BaSr2RhO5 (Immm), In substituting for Rh, 1 in 4 / HSE06 (remark: doubtful: it includes the strain energy of another functional's geometry) / substitution energy: -0.7 eV
ZrTiMoCu (F-43m), substitutional Ta impurity at the Ti site (TaTi), 1 out of 8 / r²SCAN+rVV10 / substitution energy: 0.3 eV
Al4As3Sb (Amm2), substitutional P impurity at the Sb site (PSb), 1 out of 4 / PBEsol / substitution energy: -1.0 eV
La2Ag4InGa3 (P-4m2), Si substituting for In, 1 in 4 / r2SCAN / substitution energy: 0.2 eV